First-principles data

interstitial Cl in non-crystalline In-Ga oxide of metal ratio In:Ga = 1:1, three-coordinate chloride site when q = -1, r(Ga–Cl) = 2.51 Å, r(In–Cl) = 2.74 and 2.79 Å, E_C − E_F = 0, ½Cl2 reference state
functional: r2SCAN
remark: a learned potential made the glass; not checked against measurements; one site in one model
formation energy (charge -1): -0.57 eV

bare Mo(110), inhibitor layer of (diethylamino)trimethylsilane (bound by SiMe3(NEt2) → C4H10N* + SiC3H9*), 1.54 nm² cell
functional: RPBE//r2SCAN+rVV10
remark: r2SCAN+rVV10 missed its lab check on layers' densities and losses
saturation coverage (until sites run out or further molecules gain over 0.9 eV less than the first): 1.3 molecules per nm²

InGaZnO4 glass, one H2 molecule, at one cell's bottleneck, in a ring of 1 Ga, 1 In, 2 Zn and 4 O atoms, centred 2 Å from the nearest atom of the undisturbed glass, closest contact H to Zn 1.97 Å
functional: r2SCAN+rVV10
remark: not checked against measurements; a learned potential made the glass; bonds of the glass change; for the intact gas, which may also react with the glass
barrier to permeation (highest point of the easiest path through the glass, relative to the free gas): 1.58 eV
barrier to diffusion (highest point of the easiest path through the glass, relative to the lowest site): 1.34 eV
zero-point correction to the barrier to permeation: 0.16 eV

a-Al2O3 (7.2 OH/nm²), WCl5 adsorbed on a full inhibitor layer of (dimethylamino)trimethylsilane (bound by SiMe3(NMe2) + H* → SiC3H9* + C2H7N; 2.7 per nm²), less one molecule per cell,, in-plane cell area 1.11 nm²
functional: r2SCAN+rVV10
remark: not checked against measurements; one patch of a glass that a learned potential made; the slab has a lower form
molecular adsorption energy (negative if bound): -1.60 eV

orthorhombic dinickel silicide (Ni2Si) [Pnma, no. 62], Ni lattice sites left vacant at random, 18% of Ni sites, equivalent to 12.0 per 100 total lattice sites
functional: PBEsol
typical distance from Si to the nearest Si: 2.96 Å
typical distance from Si to the nearest Ni: 2.25 Å
typical distance from Ni to the nearest Ni: 2.48 Å

single gas-phase pair of neutral Xe and Pb atoms, ΔE = E_pair − ΣE_atom, lowest electronic state identified
functional: scalar-relativistic PBE0
remark: not checked against measurements
interaction energy (0.9 Å apart): 613.4 eV
interaction energy (1 Å apart): 392.2 eV
interaction energy (1.1 Å apart): 255.1 eV

zinc-blende indium monophosphide [F-43m, no. 216], Cl_i migration, path: the lowest for long-range travel, charge +1
functional: r2SCAN
remark: this method missed its lab check
migration barrier at a hydrostatic volume change of -1.5%: 1.130 eV
migration barrier at a hydrostatic volume change of +1.5%: 1.089 eV
migration barrier at -2% biaxial strain in the (001) plane in the most favourable orientation: 1.092 eV
migration barrier at +2% biaxial strain in the (001) plane in the most favourable orientation: 1.061 eV
migration barrier at -1% strain under uniaxial stress along [110] in the most favourable orientation: 1.115 eV
migration barrier at +1% strain under uniaxial stress along [110] in the most favourable orientation: 1.146 eV

gas-phase reaction ZrCl2(NH2)2 → ZrCl2(NH2) + NH2
functional: a collision-limit estimate on ωB97M(2)//PBE0-D3(BJ)
remark: not checked against measurements
log10 of an upper bound on the high-pressure rate constant in s⁻¹ (200 °C): -27.8
log10 of an upper bound on the high-pressure rate constant in s⁻¹ (300 °C): -19.9
log10 of an upper bound on the high-pressure rate constant in s⁻¹ (400 °C): -14.4

α-trisilicon tetranitride, Pd interstitial
functional: r2SCAN with HSE06 band edges
remark: a lower state may be missing
zero phonon line (electron capture at charge +1): 3.97 eV
relaxation energy (electron capture at charge +1): 0.87 eV
mean phonon energy (electron capture at charge +1): 71 meV
lower bound on the Huang Rhys factor (electron capture at charge +1): 12.3
classical barrier to nonradiative capture (electron capture at charge +1): 2.75 eV
emission width at 300 K (electron capture at charge +1): 0.62 eV

a (001) superlattice of rutile TiO2 and SiO2, 3 and 3 cation planes in turn, stress-free, space group Amm2, the ideal rutile cell's axes a ≤ b
functional: PBEsol on r2SCAN+rVV10 geometries
remark: not checked against measurements
mean Born effective charge of Ti along a: 5.61 e
mean Born effective charge of Ti along b: 5.61 e
mean Born effective charge of Ti along c: 5.48 e
mean Born effective charge of Si along a: 4.05 e
mean Born effective charge of Si along b: 4.05 e
mean Born effective charge of Si along c: 5.34 e

SiI3N(C(CH3)(NCH(CH3)2))(CH(CH3)2)(ads) on CoSi2(110) with Co/Si surface termination
functional: rev-vdW-DF2
remark: a lower, chelated state may have been missed
shortest bond from adsorbate I to surface Co: 2.64 Å
longest C-C bond length within the adsorbate: 1.53 Å
longest C-N bond length within the adsorbate: 1.51 Å
N-Si bond length within the adsorbate: 1.71 Å
longest Si-I bond length within the adsorbate: 2.57 Å

cyclic CH(SiCl2)CHCHCHCH adsorbed on the Si-terminated (10-11) surface of hexagonal MoSi2
functional: rev-vdW-DF2
remark: some starts fell apart, so it may be short-lived
net Bader charge on the adsorbate: -1.42 e
work function change on adsorption (one adsorbate per 1.07 nm²): -0.18 eV
highest harmonic wavenumber of the adsorbate: 3104 cm-1